DFT results

## tetragonal In2S2Se [I4_1md, tetragonal]
PET-MAD-S 1.6 (machine-learned potential) results
volume per atom: 31.0 A^3/atom

## tetragonal HfGeN2O [I4mm, tetragonal]
PBEsol results
volume per atom: 15.2 A^3/atom

## orthorhombic GaAl3PAs3 [Amm2, orthorhombic]
GFN1-xTB (tight binding) results
volume per atom: 22.0 A^3/atom

## tetragonal CdZnGe2Sb4 [I-4, tetragonal]
r2SCAN results
volume per atom: 30.0 A^3/atom

## tetragonal TiRh2Ge [I4/mmm, tetragonal]
WC results
volume per atom: 14.0 A^3/atom

## CdHg3S4 [P-43m]
r2SCAN results
volume per atom: 26.0 A^3/atom

## RhNiSi4 [R-3m]
LDA results
volume per atom: 13.7 A^3/atom

## Heusler Co2FeSn [Fm-3m, cubic]
r2SCAN results
volume per atom: 13.2 A^3/atom